CsCuBr3 (C2221) / r²SCAN+U+rVV10 / mean Cs Bader volume 36.5 Å^3 / mean Cu Bader volume 12.1 Å^3 / mean Br Bader volume 33.7 Å^3
Rb₂Ge₂Se₅ (C2/c) / r²SCAN+rVV10 / electron density-of-states effective mass 0.42 mₑ / effective DOS N_c (T = 300 K) 6.9e+18 cm⁻³ / energy separation between the two lowest conduction bands 0.08 eV / effective hole mass 2.1 mₑ / m*_DOS,h 4.4 mₑ / effective DOS N_v (T = 300 K) 2.3e+20 cm⁻³
ScCoCuSi₂ (I-4m2) / r2SCAN meta-GGA / m(Sc) 0.07 Bohr magnetons / m(Co) 1.17 Bohr magnetons / m(Cu) 0.08 Bohr magnetons
Y247 (Y247) / r2SCAN meta-GGA / electron occupation of the 5p subshell per barium atom 5.9 / Ba 5p-band center vs. E_F (occupied states) -11.13 eV / electron occupation of the 4d subshell per yttrium atom 1.2 / Y 4d-band center vs. E_F (occupied states) -3.67 eV / electron occupation of the 3d subshell per copper atom 9.2 / Cu 3d-band center vs. E_F (occupied states) -2.80 eV
LaIrAuGa₂ (P4/nmm) / r2SCAN meta-GGA / bare intraband plasma frequency ħω_p 4.34 eV / lowest principal unscreened plasma frequency 2.74 eV / lowest plasmon excitation energy 13.18 eV / localised surface plasmon Q factor (−ε_1/ε_2) for 633 nm light 0.40 / opaque-surface solar absorptance α_sol 37 % / light transmittance τ_v of a 10 nm layer 29 %
La₃AgIn₂ (P4/mmm) / r2SCAN meta-GGA / energy width of the spin-wave spectrum 291 meV
RbTl₂VBr₆ (R-3) / r²SCAN+U+rVV10 / energy above the hull (EAH) 50 meV atom⁻¹ / density 4.99 g/cm³ / ΔH_f (incl. SOC) -1.136 eV atom⁻¹
V2Cr13 (P-1) / r2SCAN meta-GGA / volume 13 Å3/atom
Zr₂Pt₂SnGe (Pm) / HSE06 hybrid DFT / computed smallest direct band-gap energy E_g,dir 1.41 eV / computed band gap with SOC 1.27 eV / computed direct gap E_g,dir with spin-orbit coupling included 1.27 eV
ScMg2Rh3 (P-3m1) / r2SCAN meta-GGA / distance between the nearest magnesium and rhodium atoms 2.66 Å / distance between the nearest scandium and rhodium atoms 2.70 Å
Fe₂AlB₂ (P4/mbm) / r2SCAN meta-GGA / DOS at the Fermi level 0.10 per eV per atom
Ba₃Pd₂Ga₂ (Immm) / r2SCAN meta-GGA (remark: metallic, and in good metals electrons carry most of the heat) / Pugh's ductility index (B/G) 4.35 / v_l 2.74 km s⁻¹ / transverse speed of sound 1.15 km s⁻¹ / Debye velocity 1.30 km s⁻¹ / Debye characteristic temperature 124 K / κ_L,min 0.29 W/mK
Mn₆O₅F₇ (P1) / r²SCAN+U / energy above the hull (EAH) 55 meV atom⁻¹ / density 4.42 g/cm³
CsCl-type CaHg (Pm-3m) / r2SCAN meta-GGA / interband part of Im ε(ω) at a photon energy of 0.5 eV 42 / interband part of Im ε(ω) at a photon energy of 0.75 eV 12 / interband part of Im ε(ω) at a photon energy of 1 eV 8.1 / interband part of Im ε(ω) at a photon energy of 1.25 eV 6.5 / interband part of Im ε(ω) at a photon energy of 1.5 eV 6.6 / interband part of Im ε(ω) at a photon energy of 2 eV 5.4
GdNi4As2 (P42/mnm) / r2SCAN meta-GGA / V_zz at the Gd nucleus -5.30 ×10²¹ V/m² / Gd quadrupolar asymmetry parameter η_Q 0.42 / magnitude of C_Q(Gd) 163 MHz / highest ν_NQR(Gd) 83.8 MHz / V_zz at the Ni nucleus -1.80 ×10²¹ V/m² / Ni quadrupolar asymmetry parameter η_Q 0.09
CePdPb (P-62m) / r2SCAN meta-GGA / PDOS(E_F) of cerium 5d orbitals per eV per atom of Ce 0.39 / PDOS(E_F) of cerium 4f orbitals per eV per atom of Ce 0.21 / PDOS(E_F) of palladium 4d orbitals per eV per atom of Pd 0.11 / PDOS(E_F) of lead 6s orbitals per eV per atom of Pb 0.036 / PDOS(E_F) of lead 6p orbitals per eV per atom of Pb 0.23